With r2SCAN meta-GGA, we obtain for a two-dimensional structure of HfSeO (under an in-plane biaxial strain of +2%) a ΔE vs. the undeformed cell of 13.10 meV per atom and an average in-plane stress σ2D (+ tensile, − compressive) of 3.054 N/m.
Calculations on monoclinic Ta2ScYO8 (P2) (+0.75% [100] uniaxial strain) with MACE-MPA-0 (machine-learned potential) yield a ΔE vs. the undeformed cell of 0.333 meV per atom and an axial stress under uniaxial loading (tensile positive) of 1.159 GPa.
Calculations on 27R-carborundum (+3.6% [1-100] uniaxial strain, lateral dimensions fixed) with CHGNet 0.3.0 (machine-learned potential) yield a ΔE vs. the undeformed cell of 11.60 meV per atom and an axial stress under uniaxial loading (tensile positive) of 9.971 GPa.
With EAM (force field), we obtain for rhombohedral Ni5Fe2 (R-3m) (+1.5% biaxial strain parallel to (11-20), zero out-of-plane strain) a ΔE vs. the undeformed cell of 6.692 meV per atom and an average in-plane stress (tensile positive) of 6.024 GPa.